Simulation summary

| formula | space group | case | functional | remark | result |
|---|---|---|---|---|---|
| H interstitial in amorphous In-Ga-Zn-O (In:Ga:Zn = 5:1:6) | - | mean over 3 sites with 2 In around the site, Fermi level at the conduction band minimum, against ½H2 | hybrid DFT (HSE06) | a learned potential made the glass; not checked against measurements | formation energy E_form at net charge -1, using only hydride-type structures at net charge -1 1.31 eV |
| acetic acid-assisted cleavage of the Si-Si bond in the Si model cluster Si(OH)3-SiH3 by HF in water | - | reactants plus 3 explicit H2O, preformed etchant complex conc. 1 M, associative mechanism | ωB97M-V/SMD//B3LYP-D4 | this method missed its lab check; the change with temperature is unreliable | ΔG‡ at 80 °C (maximum rise in G from the reactants or any prior minimum) 78.3 kJ mol⁻¹; log10 of the pseudo-first-order Eyring rate constant per bond in s⁻¹ at 80 °C and 1 mol/L preassociated etchant 1.3 |
| amorphous InGaZnO4 of low density (4.75 g/cm³) | - | In atom (neighbours O at 2.10, 2.11, 2.14, 2.21 and 2.38 Å; nearest metal Zn at 2.75 Å; 5.88 Å from the defect) at an O vacancy holding one H (charge 0; as H on metal; the missing O was bonded to 2 In and 1 Ga; nearest metals Ga at 1.6 Å, In at 2.3 Å, In at 3.2 Å, Ga at 3.3 Å and In at 3.6 Å) | DFT (r2SCAN) | not checked against measurements; a learned potential made the glass; this method's Ga and In couplings were 30 to 70% too small in two measured radicals; the isotropic part lacks core polarization; this form is never the stable one in HSE06 | isotropic ¹¹⁵In HFCC 117 MHz; principal ¹¹⁵In hyperfine coupling constant of least magnitude 113 MHz; ¹¹⁵In hyperfine interaction along the principal axis of second-strongest coupling 114 MHz; principal value of A(¹¹⁵In) with the largest magnitude 124 MHz |
| the reaction BC* → B* + C* on Si-terminated NbSi2(10-12) | - | - | harmonic transition-state theory on rev-vdW-DF2 | this method missed its lab check on barriers; the saddle has no imaginary mode on a rigid slab; the surface itself rearranges; the barrier may be too low, as DFT didn't follow the whole path | log10 k_fwd (s⁻¹) at 200 °C -0.9; log10 k_fwd (s⁻¹) at 300 °C 1.6; log10 k_fwd (s⁻¹) at 400 °C 3.3; lg(k_rev/s⁻¹) at 300 °C, site-normalised, unit coverages 5.0 |
| the reaction AlClI* → AlCl* + I* on Al/Rh-terminated RhAl(110) | - | - | harmonic transition-state theory on RPBE//rev-vdW-DF2 | DFT didn't follow the whole path | lg(k_rev/s⁻¹) at 300 °C, site-normalised, unit coverages 6.9 |
| RhSi | Pnma | rhodium monovacancy | RPBE + defect scattering theory | not checked against measurements; only the initial slope, as a whole at.% may add far less | average residual resistivity per at.% over crystal directions, dilute limit 93.1 μΩ cm per at.% |
| an O vacancy with added N near the interface of amorphous Al2O3 on amorphous InGa3Zn2O8 | - | 0.3 Å into the amorphous InGa3Zn2O8 from interface 1 | TASK | one site in one model; the glass itself may hold the carrier; a nearby site is lower; a lower state of another sort isn't counted; includes a wider rearrangement of the stack; the same calculation in HSE06 missed its lab check | (+4/+3) charge transition level above the VBM of amorphous InGa3Zn2O8 0.25 eV |
| amorphous In-Ga mixed oxide with a molar In-to-Ga ratio of 1:1 | - | O atom (bonded to 2 In and 2 Ga; to 1 In and 2 Ga without the defect; 3.56 Å from the defect) at an O vacancy (charge +2; the missing O was bonded to 3 In and 1 Ga; nearest metals In at 2.2 Å, Ga at 2.3 Å, In at 2.5 Å, In at 2.6 Å and Ga at 3.8 Å) | HSE06 on r2SCAN geometries | such values missed their lab check; a learned potential made the glass | ¹⁷O quadrupole coupling constant (C_Q) 2.48 MHz |